Calculations on TaPd [P4/nmm] with DFT (r2SCAN) yield an imaginary part of the dielectric constant due to interband transitions at 3 eV of 18 and an imaginary part of the dielectric constant due to interband transitions at 5 eV of 13.
Calculations on Ca6Cu2Al [Immm] with DFT (r2SCAN) yield a Drude plasma energy ħΩ_p of 2.26 eV, a root-mean-square Fermi velocity of 2.99 ×10⁵ m/s, a λ × ρ_0 of 32.9 ×10⁻¹⁶ Ω m², a minimum plasma frequency of 1.69 eV, a maximum Drude plasma frequency of 2.98 eV and a figure of merit ρλ along the optimal transport axis of 21.3 ×10⁻¹⁶ Ω m².